compound & case & functional & remark & adsorption energy before reaction (negative if bound) [eV] & reaction energy (from the separated reactants to the separated products) [eV] & reaction energy (from the separated reactants to the adsorbed products, before desorption) [eV] & desorption energy of the gaseous product [eV] \\
\hline
amorphous SiO$_2$ film surface carrying 4.1 fluorine atoms per nm² & ligand transfer F* + AlH(CH3)2 → H* + AlF(CH3)2, which hands H to a top Si atom (originally bonded to 3 O and 1 F), 1.45 nm² cell & ωB97M-V//r²SCAN+rVV10 & not checked against measurements; one patch of a glass that a learned potential made; the surface is metastable, as it has a lower form & -0.70 & -0.51 & -0.76 & 0.25 \\